First-principles data

According to ωB97X-D3(BJ), gaseous Ta(OEt) (name: ethoxotantalum) has a zero-point vibrational energy (ZPVE) of 1.915 eV.
At the HSE06 on r2SCAN geometries level, an O atom (bonded to 2 In and 2 Zn; 2.79 Å from the defect) at an O vacancy (charge 0; the missing O was bonded to 2 In and 2 Zn; nearest metals In at 1.7 Å, In at 2.2 Å, Zn at 2.2 Å, Zn at 2.6 Å and In at 3.4 Å) in a-In–Ga–Zn–O with cation ratio In:Ga:Zn = 4:2:3 (remark: such values missed their lab check; a learned potential made the glass) shows a ¹⁷O NMR quadrupolar coupling parameter C_Q of 3.34 MHz.
At the harmonic transition-state theory on rev-vdW-DF2 level, the conversion of adsorbed CH3CH2OH and adsorbed oxygen into adsorbed CH3CH2O and adsorbed OH on Mo(110) (remark: this method missed its lab check on barriers) shows a log10(kf/s⁻¹) at 200 °C, per site at unit coverages of 12.2, a log10(kf/s⁻¹) at 300 °C, per site at unit coverages of 12.2, a log10(kf/s⁻¹) at 400 °C, per site at unit coverages of 12.3 and a log₁₀(k_−1/s⁻¹), reverse step, per site with θ = 1 for each reacting adsorbate, T = 300 °C of 8.2.
According to ωB97M-V//ωB97X-D3(BJ), the gas-phase dissociative electron attachment e⁻ + CuCl(vtms) → CuCl⁻ + SiMe3(vinyl) (vtms: vinyltrimethylsilane) (remark: not checked against measurements) has a 0 K thermochemical limit for the reaction of 0.46 eV.
At the r2SCAN + T-matrix and Boltzmann transport level, Fe_{Ga} in zincblende GaAs (charge q = 0, 2S = 5) (remark: this method missed its lab check; leaves out scattering by the defect's spin or reorientation; the change in the bonds probably reaches beyond the atoms calculated) shows a κL at 300 K with 1 × 10¹⁷ defects/cm³ of 42.6 W/(m K), a lattice thermal conductivity κL (300 K, 1e18 defects/cm³) of 42.5 W/(m K), a lattice thermal conductivity at 300 K for a defect concentration of 1 × 10¹⁹ cm⁻³ of 41.7 W/(m K), a phononic thermal conductivity at 300 K with 1 × 10²⁰ defects per cubic centimeter of 36.0 W/(m K) and a κL at 300 K with 1 × 10²¹ defects/cm³ of 19.7 W/(m K).
At the rev-vdW-DF2 on r2SCAN+rVV10 geometries level, the reaction Si-O + H2O → Si-OH + H-O of one molecule with one Si-O bond in Si32C16O48H32 supercell representing OSG (SiCOH) with one CH2 bridge per three oxygen bridges (single reaction site picked for a low TS: breaking bond 1.63 Å, first shell of attacked Si 4 O, first shell of leaving O 2 Si, angle at leaving atom 134°) (remark: not checked against measurements; the glass is a bond-switching model) shows an initial-state energy (molecule next to the bond) referenced to the free gas and the bare glass of -0.50 eV.
According to transition-state theory on ωB97M-V//r2SCAN+rVV10, the reaction O-InMe2* + O3 → O-InMe(OOOMe)* (oxidant's insertion; following O-H* + InMe3 → O-InMe2* + CH4; the grafted In is bonded to one O and one OH of the surface) on α-cristobalite SiO2(101) terminated by 4.9 non-geminal single silanol groups per nm² (1.63 nm² supercell) (remark: not checked against measurements; one determinant describes ozone poorly) has a log10 of the reaction rate per free site in s⁻¹ from the gas at 1 Torr and 400 °C of 4.8.
At the r2SCAN+rVV10 level, a free-standing (101) film of 4 cation layers cut from polar orthorhombic (Pca21) Hf0.5Zr0.5O2 (polar axis c, Hf and Zr in alternate planes, with 1 × (OH⁻ added on the positive face and H⁺ added on the negative face) per 37 Å² cell) (remark: not checked against measurements) shows a γ_surf (mean of both faces, relative to the crystal and free H2O at 0 K) of 1.5 J/m^2, a formation energy relative to monoclinic P21/c bulk and gas-phase H2O at 0 K of 876.8 meV per cation, a polymorph energy of the bulk from which the slab was cut, measured from the monoclinic (P21/c) bulk of 38.7 meV per cation and an E(products) − E(reactants) per pair of charges put on the faces when the bare slab takes up H2O of -2.819 eV.
At the PW6B95-D3(BJ)//ωB97X-D3(BJ) level, the reactant complex of the gas-phase reaction Al(CH3CH(CH3)O)(CH3)2 + SiCl(OSiH3)3 → Al(CH3)2Cl + Si(OSiH3)3(OCH(CH3)2) (singlet; second reactant: a molecular model of a chloride; surface modeled: silica) (remark: not checked against measurements) shows a H − H(separated reactants) at 298 K of -110.0 kJ/mol.
At the DFT-r2SCAN level, the H_{i}-Si_{Ga} complex in wurtzite GaN (space group P63mc) (charge 0, Cs symmetry, local vibrational mode: the 5th highest of 11) (remark: may lie within the host's longitudinal optical band) shows a highest single-atom kinetic energy fraction of the mode among 3 N neighbors at 1.82 Å from the defect Si atom of 0.27, a proportion of the vibrational mode's kinetic energy localised on the silicon of the defect of 0.20, a kinetic energy distribution (KED) fraction for the 2nd most contributing of 3 N atoms located 1.82 Å from the defect Si of 0.14, a kinetic energy distribution (KED) fraction for the 3rd most contributing of 3 N atoms located 1.82 Å from the defect Si of 0.04 and an inclination to the c axis of the motion of the silicon atom in the defect of 46 degrees.
According to PBE0-D3(BJ)//ωB97X-D3(BJ), the gas-phase dissociative electron attachment e⁻ + NClBr2 → NClBr⁻ (as loosely held pieces) + Br (remark: not checked against measurements) has a 0 K thermochemical limit for the reaction of -1.21 eV.
According to r2SCAN on r2SCAN+rVV10 geometries, one Ar atom in non-crystalline Al2O3 (one amorphous cell, at the diffusion path's bottleneck, nearest atom 2.03 Å from its center in the gas-free matrix, minimum penetrant–matrix distance Ar–Al 2.37 Å) (remark: not checked against measurements; a learned potential made the glass; bonds of the glass change; the gas only turns or shifts at the saddle) has a permeation activation energy EP (maximum along the most favorable pathway through the glass, measured from the free gas) of 5.00 eV and a diffusion activation energy ED (maximum along the most favourable pathway through the glass, measured from the most stable site) of 2.98 eV.
At the DFT-r2SCAN level, a Ga atom (bonded to 4 O; 3.52 Å from the defect) at interstitial H (charge -1; as a hydroxyl; nearest metals Ga at 2.3 Å, In at 2.6 Å, Ga at 2.7 Å, In at 3.0 Å and Ga at 3.5 Å) in a-In-Ga-O (cation ratio In:Ga = 2:1) (remark: not checked against measurements; a learned potential made the glass; it may ionize in a larger cell; metals trap two of the electrons, and in HSE06 such forms are almost never as stable as charge +1; includes a lasting rearrangement of the glass; without the cell's charged background, about 0.2 eV higher per unit of positive charge; with the core hole its sign may differ) shows a Ga 1s XPS binding energy shift (initial-state approximation) referenced to the mean of all Ga sites in the defect-free film of 0.10 eV and an initial-state gallium 1s core-electron binding energy minus that of the same atom without the defect of 0.00 eV.
According to transition-state theory on r2SCAN+rVV10, HCOOH adsorbed on clean tungsten (110) surface (surface cell area 1.13 nm²) has an activation energy for molecular desorption from the Arrhenius equation at 250 °C of 2.05 eV, a log10 of the pre-exponential factor for molecular desorption in s⁻¹ at 250 °C of 18.3, a log10 of the rate constant for non-dissociative desorption in s⁻¹ at 150 °C of -6.1, a log10 of the rate constant for non-dissociative desorption in s⁻¹ at 250 °C of -1.4, a log10 of the rate constant for non-dissociative desorption in s⁻¹ at 350 °C of 1.7 and a log10 of the rate constant for non-dissociative desorption in s⁻¹ at 450 °C of 4.0.
According to LAK on r2SCAN geometries, an O atom (bonded to 4 Zn; 3.94 Å from the defect) at interstitial H (charge +1; as a hydroxyl; nearest metals Zn at 2.4 Å, Ga at 2.5 Å, In at 2.8 Å, In at 2.9 Å and Zn at 2.9 Å) in amorphous InGaZnO4 (a-InGaZnO4) (remark: such values missed their lab check; a learned potential made the glass; includes a lasting rearrangement of the glass; the sign means little, as η is near 1) has a ¹⁷O NMR quadrupolar coupling parameter C_Q of 1.55 MHz.
According to r2SCAN (VASP), Ag interstitial at the (111) ISF in Ge (space group Fd-3m) (q = +1) has a silver Bader net charge at the most energetically favourable site within the fault of 0.2 e, a closest silver–germanium contact at the energetically preferred site inside the fault of 2.709 Å, a Bader charge of Ag far from the fault of 0.1 e and a distance from Ag to its nearest Ge neighbor in the bulk-like region far from the fault of 2.599 Å.
At the r2SCAN+rVV10 level, the reaction C(CH3)3* → H* + CH2C(CH3)2(g) (β-hydride elimination; the group's β H atom goes to a surface Ge atom that is two bonds from its site) at the two atoms of one dimer (Ge-C(CH3)3 and Ge-H) on otherwise clean Si(001)-2×1, with its top layer of Ge (2.36 nm² cell) shows a zero-point energy correction to the activation energy of -0.18 eV.
At the r2SCAN ΔSCF on HSE06 geometries level, an O atom (bonded to 2 Si at 1.60 to 1.67 Å with an angle of 139°; 3.3 Å from the defect's centre; 0.8 Å into the amorphous SiO2 from the Si/SiO2 interface at the channel's lower face) at a Si dangling bond (backed by three Si) (charge -1; 0.3 Å into the Si from the Si/SiO2 interface at the channel's lower face) in a stack of Si(001)/SiO2/Al2O3 stack (remark: atoms' shifts narrowly missed their lab check; one small model of the interface) shows a ΔEB(O 1s) relative to the same atom in the defect-free system of -0.52 eV.
According to PBEsol ΔSCF on HSE06+D3(BJ) geometries, an O atom (bonded to 1 H at 0.96 Å and 1 Si at 1.61 Å with an angle of 120°; 3.3 Å into the amorphous SiO2 from the interface) in a stack of amorphous SiO2 on monolayer MoS2 (remark: atoms' shifts narrowly missed their lab check; one small model of the interface) has a ΔBE(O 1s) vs. the amorphous SiO2 interior mean of 0.51 eV, an O 1s XPS shift (initial-state part, referenced to the average peak position inside the amorphous SiO2 film) of -0.09 eV and a core-hole screening contribution to the O 1s shift with respect to the average line in the interior of the amorphous SiO2 of 0.60 eV.
At the PBE0-D3(BJ)//ωB97X-D3(BJ) level, the gas-phase reaction CoCp(CO)2 + Si(OH)(NH2)3 → Co(OSi(NH2)3)(CO)2 + CpH (second reactant: a molecular model of a silanol on nitride; surface modeled: silicon nitride) (remark: not checked against measurements; the saddle lies below the separated products; another of the model's groups binds in the highest saddle, which may lie too low) shows an activation enthalpy at 298 K relative to the separated reactants on the triplet surface of 73.4 kJ/mol.
At the B2GP-PLYP-D3(BJ)//ωB97X-D3(BJ) level, the gas-phase dissociative electron attachment e⁻ + SnCl3(OEt) → SnCl2(OEt) + Cl⁻ (remark: not checked against measurements) shows a 0 K thermochemical limit for the reaction of 0.02 eV.
At the transition-state theory on rev-vdW-DF2//r2SCAN+rVV10 level, bis(cyclopentadienyl)cobalt adsorbed on a full inhibitor layer of acetic acid (bound by AcOH → C2H3O2* + ½ H2; 6.7 per nm²), less one molecule per cell, on bare Cu(111) (1.48 nm² cell) (remark: not checked against measurements; with estimated vibrations) shows an activation energy for molecular desorption from the Arrhenius equation at 250 °C of 0.59 eV, a log10 of the rate constant for non-dissociative desorption in s⁻¹ at 150 °C of 9.4, a log10 of the rate constant for non-dissociative desorption in s⁻¹ at 250 °C of 10.8 and a log10 of the rate constant for non-dissociative desorption in s⁻¹ at 350 °C of 11.7.
At the DFT-r2SCAN level, monoclinic β-Ga2O3 (C2/m) with 2.5% of the Ga atoms replaced by Si (9.5×10²⁰ cm⁻³) (periodic array of neutral dopants, site beside 4 O, at the undoped r2SCAN lattice) (remark: not checked against measurements) shows an average linear lattice strain if the cell were allowed to relax of 0.065 %, a lattice strain along a if the cell were freed of 0.261 %, a lattice strain along b if the cell were freed of -0.040 %, a lattice strain normal to a and b if the cell were freed of -0.026 %, a doping-induced linear strain coefficient β (ε = βN) of 0.68 Å³ and a calculated band gap change due to dopant-induced lattice strain alone of -0.016 eV.
At the DFT-PBEsol level, the band of the O-C stretch of CH3 bonded to O (one mode per cell) at the reacting site after the step N-H* + Hf(MeCp)2Me(OMe) → N-Hf(MeCp)2(OMe)* + CH4 on β-Si3N4(0001) surface terminated with 6.0 NH2 and 6.0 NH per nm² (1.5 nm² surface cell) (remark: such values missed their lab check in r2SCAN+rVV10; the product may have lower forms) shows a ν̃_harm of 1153 cm-1.